Simulation summary

1. TaNb2CN2 (P3m1), Cl substituting for C, 1 in 4: GGA-PBE (remark: doubtful) density of states within about 0.4 eV of the Fermi level 0.200 states/eV per atom